Ge(110) with a single hydrogen atom chemisorbed on each first-layer germanium atom, etch step H(g) → H (on the site's own Ge), with the surface's Ge-Ge parted (the first reaction of H• near the Ge-Ge chain bond of (*Ge)(*GeH)2GeH), simulation cell of 1.36 nm²
functional: r2SCAN+rVV10
remark: not checked against measurements
energy change on forming the product from the separated reactants: -1.01 eV

the reaction Rh(EtCp)(chd)* + O* → Rh(chd)* + cyclo[C(CH2CH3)CH(O)CHCHCH]* on Rh(100), chd: 1,3-cyclohexadiene
functional: optB88-vdW//rev-vdW-DF2
remark: this method puts whole depositions too far uphill
energy change of the surface reaction, each species adsorbed on its own: -2.09 eV